DFT results

HSE06 hybrid DFT run on Al3CuAg [P-3m1], palladium atom occupying a silver lattice site (PdAg), 1/8 substitution finished: substitution energy = -2.68 eV
DFT-LDA run on In2Ga2BAs5 [R3m] finished: density of states within about 0.4 eV of the Fermi level = 0.060 states/eV per atom
GGA-PBEsol run on Tl2Cu2SnSe4 [Fmm2], (110) surface, 4.0 Å film finished: electron affinity = 4.32 eV
rev-vdW-DF2 run on CsCl-type AlPd, magnesium atom occupying a palladium lattice site (MgPd), 1/16 substitution finished: density of states within about 0.4 eV of the Fermi level = 0.320 states/eV per atom
r2SCAN meta-GGA run on Mn3Co4Si [I4/mmm], Zn substituting for Mn (site 1 of 2), 1 in 12 finished: substitution energy = 1.05 eV
r2SCAN meta-GGA run on Ga8PAs7 [Pmm2], neutral arsenic on the gallium site (AsGa) (site 5 of 5), 32-atom supercell, referenced to the pure elements finished: defect formation energy = 2.54 eV
BEEF-vdW run on (10-10)-oriented In6NiMgSr2 surface [P-3m1], slab thickness = 17.9 Å finished: calculated band gap = 0.00 eV
PET-OMAD-S (machine-learned potential) run on Sn4AgPt3Sr2 [P-4m2], neutral strontium vacancy (VSr), 30-atom supercell, referenced to the pure elements finished: defect formation energy = 3.39 eV
GGA-PBEsol run on Y4MgTe5 [I4/m] finished: elastic constant C33 = 149.4 GPa, elastic constant C44 = 14.15 GPa, Poisson's ratio (Hill average) = 0.327, longitudinal speed of sound in a polycrystal = 3.948 km/s, transverse speed of sound in a polycrystal = 2.001 km/s, elastic Debye temperature = 220.7 K
PET-OMAD-S (machine-learned potential) run on Sn2Zn2Cu4CSe7 [P1], near configuration finished: interaction energy of the pair (negative for attraction) = 0.171 eV
HSE06 hybrid DFT run on FrRhF6 [R-3] finished: energy of formation = -1.93 eV/atom
r2SCAN meta-GGA run on Mg3Ba [Fm-3m] (remark: doubtful) finished: mean Fermi velocity = 3.312 10⁵ m/s
HSE06 hybrid DFT run on Ni2CuAl4 [Amm2], (010) surface, 5.5 Å film (remark: doubtful: it includes the strain energy of another functional's geometry) finished: surface energy = 1.76 J/m2
r2SCAN meta-GGA run on In4Pd5Pt4 [P-1], neutral palladium vacancy (VPd) (site 3 of 3), periodic cell with 26 atoms finished: density of states within about 0.4 eV of the Fermi level = 0.408 states/eV per atom
GGA-PBEsol run on SrMgLaIn, (110) film, about 14 Å thick, with Cd for the outermost In finished: work function = 3.01 eV
HSE06 hybrid DFT run on SnCdBeSiP4 [I-4] finished: calculated band gap = 1.54 eV